Simulation summary

- the aqueous equilibrium [MoO2(OH)2(H2O)] + C6H6O ⇌ [MoO2(C6H5O)(OH)(H2O)2], ligand, in any protonation state: phenolate: LC-ωPBE-D3(BJ)/SMD//B3LYP-D4 with no outer waters (remark: not checked against measurements, and ωB97M-V/SMD's mean absolute error on binding constants is 8.1 log units) log10 of the equilibrium constant at 25 °C -3.0
- hexagonal PbTaSe2 [P-6m2], r2SCAN structure: LAK + Boltzmann transport with a constant mean free path (remark: the same calculation in r2SCAN missed its lab check; the lattice has imaginary phonons at 295 K in one or more functionals; a component's sign depends on the scattering that is assumed; so anisotropic that a polycrystal's value can lie far from the mean) ordinary weak-field Hall coefficient at 295 K (negative if electron-like) (field along a) 5.04 ×10⁻¹⁰ m³/C, ordinary weak-field Hall coefficient at 295 K (negative if electron-like) (field along c) 3.15 ×10⁻¹⁰ m³/C, ordinary weak-field Hall coefficient at 295 K (negative if electron-like) (averaged over directions) 4.42 ×10⁻¹⁰ m³/C